NbPt (P4/mmm) by PBEsol+DMFT -> largest lasting moment of a d shell in the paramagnet 0.097 μB, largest instantaneous moment of a d shell 1.725 μB, mass enhancement of the quasiparticles 1.075
tetragonal Ti3HfCu2 intermetallic (P4/mmm, No. 123), lattice parameters set to Sc3HfCu2 values by DFT-PBEsol -> density of states within about 0.2 eV of the Fermi level 1.291 states/eV per atom, spin polarisation near the Fermi level 0.23 %, largest spin moment on one atom 0.779 μB, Drude plasma energy (mean over directions) 2.847 eV, Drude plasma energy (in the basal plane) 3.119 eV, Drude plasma energy (along c) 2.205 eV
tetragonal iron palladium phosphide (FePdP) (P4/nmm, No. 129) by DFT-r2SCAN -> density of states within about 0.2 eV of the Fermi level 0.565 states/eV per atom, spin polarisation near the Fermi level -73.83 %, largest spin moment on one atom 1.074 μB
monoclinic Ta4P4Te3Se (C2, No. 5) by DFT-HSE06 -> volume 18.9 Å³ per atom
tetragonal TiHfZr2 intermetallic (P4/mmm, No. 123) by DFT-HSE06 -> lowest optical phonon at the zone centre (negative if imaginary) 85.46 cm⁻¹
tetragonal Pd2Au intermetallic (I4/mmm, No. 139) by HSE12 -> volume 15.8 Å³ per atom
orthorhombic tantalum tungsten molybdenum carbide (TaWMo2C4) (Pmm2, No. 25) by DFT-PBEsol -> bulk modulus 363 GPa
orthorhombic calcium iridium boride (CaIr2B2) (Fddd, No. 70), lattice parameters set to SrIr2B2 values by DFT-HSE06 -> density of states within about 0.2 eV of the Fermi level 0.106 states/eV per atom
B19 MoRh (Pmma, No. 51), uniaxial [010] strain of -1.2% by PET-OMAD-S (machine-learned potential) -> lowest optical phonon at the zone centre (negative if imaginary) 118.5 cm⁻¹
Ag4Ni (Fmmm) by EAM (force field) -> highest zone-centre vibration of the computed cell 203.7 cm⁻¹
ScPt2Zn3 (P6/mmm) by DFT-PBEsol -> elastic constant C33 290.8 GPa, elastic constant C44 50.25 GPa, Poisson's ratio (Hill average) 0.338, longitudinal speed of sound in a polycrystal 4.476 km/s, transverse speed of sound in a polycrystal 2.212 km/s, elastic Debye temperature 294.2 K
orthorhombic Ta3W5 intermetallic (Cmmm, No. 65) by PET-OMat-S (machine-learned potential) -> energy of formation -0.09 eV per atom